Calculations on Cs2HgSnPo4 (C2) with r2SCAN+rVV10 yield a net magnetic moment μ of 0.00 Bohr magnetons per atom.

Calculations on Sm5CuBi3 (Pnma) with r2SCAN (remark: 4f moments left out; the magnetic order is undecided) yield a net magnetic moment μ of 0.07 Bohr magnetons per atom.

Calculations on Tl2Hg3Te4 (C2/c) with r2SCAN+rVV10 yield a net magnetic moment μ of 0.00 Bohr magnetons per atom.

With r2SCAN+U, we obtain for Tl2MnO3 (P1) a net magnetic moment μ of 0.00 Bohr magnetons per atom.

Calculations on SnRuSe (Pmn21) with r2SCAN yield a net magnetic moment μ of 0.00 Bohr magnetons per atom.

Calculations on MgH2F4 (Fdd2) with r2SCAN+rVV10 yield a net magnetic moment μ of 0.00 Bohr magnetons per atom.

With r2SCAN, we obtain for Ba4CuO5 (Immm) a net magnetic moment μ of 0.00 Bohr magnetons per atom.

Calculations on SrMnF5 (Immm) with r2SCAN+U yield a net magnetic moment μ of 0.00 Bohr magnetons per atom.

Calculations on SrCu2Cd(CN)4 (Pm) with r2SCAN yield a net magnetic moment μ of 0.00 Bohr magnetons per atom.

With r2SCAN, we obtain for Np2Zr3Si4 (P2_1) a net magnetic moment μ of 1.08 Bohr magnetons per atom.

Calculations on CoScN2 (R-3m) with r2SCAN yield a net magnetic moment μ of 0.00 Bohr magnetons per atom.

Calculations on La3RuIn (Pm-3m) with r2SCAN yield a net magnetic moment μ of 0.00 Bohr magnetons per atom.

Calculations on V2OF5 (Ima2) with r2SCAN+U yield a net magnetic moment μ of 0.38 Bohr magnetons per atom.

With r2SCAN, we obtain for Heusler ScPd2Sn (Fm-3m) a net magnetic moment μ of 0.00 Bohr magnetons per atom.

Calculations on TaVW4Ga2 (P-4m2) with r2SCAN yield a net magnetic moment μ of 0.00 Bohr magnetons per atom.

Calculations on CoICl (P3m1) with r2SCAN+U+rVV10 yield a net magnetic moment μ of 0.00 Bohr magnetons per atom.